Computed values

compound; space group; experiment; functional; heat of formation [eV/atom]
Nb3CoS6; P6322, #182; -; r²SCAN; -1.20
In3BiTe2; P-3m1, #164; -; r2SCAN+rVV10; -0.27
ZnLi2SiTe4; I-4, #82; -; r2SCAN+rVV10; -0.61
Rh3In2S2; R-3m; -; r²SCAN; -0.62
ScGa(BO3)2; R-3; -; r²SCAN; -2.81
CuAu-I ordered GaInAs2; P-4m2, #115; -; r2SCAN+rVV10; -0.38
2H-NbS2; P63/mmc; NbS2 (phase not stated): formation enthalpy = -356 kJ/mol (298.15 K); r²SCAN; -1.21
Ti2La2O7 pyrochlore; -; -; r²SCAN; -3.59
MnV; Pm-3m, #221; -; r²SCAN; -0.22
RuCa2O4; P21/c, #14; -; r²SCAN; -2.38
rock-salt LuSe; Fm-3m, #225; -; r²SCAN; -1.70
CoRaF6; R-3m, #166; -; r2SCAN+U; -2.77
SiI2Cl; C2/m, #12; -; r²SCAN; -0.72
Ca2CdP2; Cmc21; -; r²SCAN; -1.09
Co2FeSc; R-3m, #166; -; r²SCAN; -0.23
Ca(N3)2; Fddd; formation enthalpy = 0.0216 eV/atom; r²SCAN; -0.20
Ir7Y3B2; R-3m, #166; -; r²SCAN; -0.80
Ti3NbAl2; P-3m1; -; PBEsol; -0.32
NaBr; P63/mmc, #194; NaBr (Fm-3m): formation enthalpy = -86 kcal/mol, or -1.86 eV/atom (298 K); r²SCAN; -1.75
double perovskite MoZnBa2O6; -; -; r²SCAN; -2.60
bromapatite (Ca5P3O12Br); -; -; r²SCAN; -3.10
WC-type ZrS; P-6m2, #187; -; r²SCAN; -1.87
Zr5N4; I4/m; -; r²SCAN; -1.76
SnCaSe2; P4/mmm, #123; -; r2SCAN+rVV10; -1.39